First-principles data

| crystal | space group | case | theory | remark | result |
|---|---|---|---|---|---|
| Ca2AlCrF10 | P-1 | at 6 GPa | HSE03 | - | net moment 0.21 μB/atom |
| CdHg2S2Se | Cmc21 | - | DFT-r2SCAN | - | calculated band gap 0.25 eV |
| Al4CuAg2Ir | P3m1 | - | BEEF-vdW | - | density of states within about 0.2 eV of the Fermi level 0.234 states/eV per atom |
| Al7Ni2Mn2 | C2/m | - | DFT-PBEsol | - | energy of formation -0.39 eV/atom |
| Sn4SeS3Te4 | Cm | - | rev-vdW-DF2 | - | density of states within about 0.4 eV of the Fermi level 0.368 states/eV per atom |
| HgInLaTe3 | Cmcm | - | PET-OMat-S (machine-learned potential) | - | lowest optical phonon at the zone centre (negative if imaginary) 16.40 cm⁻¹ |
| Pb6SSe4Te | P3m1 | - | DFT-PBEsol | - | energy of formation -0.51 eV/atom |
| Y2Si2S7 | C2/m | - | DFT-r2SCAN | - | energy of formation -1.37 eV/atom |
| GaLaB2O6 | R-3 | - | MS2 | doubtful | hole mass (harmonic mean over directions) 3.317 m_e |
| AlZnNi4Ti2 | P-3m1 | -3.6% axial strain in the [1-100] direction | BEEF-vdW | - | density of states within about 0.2 eV of the Fermi level 0.803 states/eV per atom; energy relative to the unstrained cell 9.170 meV/atom; uniaxial stress, positive in tension -5.944 GPa |
| TaSi4C5 | P3m1 | - | DFT-HSE06 | - | calculated band gap 0.00 eV |
| NaMnAs | P4/nmm | at 4.5 GPa | PBEsol+DMFT | - | largest lasting moment of a d shell in the paramagnet 2.163 μB; largest instantaneous moment of a d shell 2.759 μB |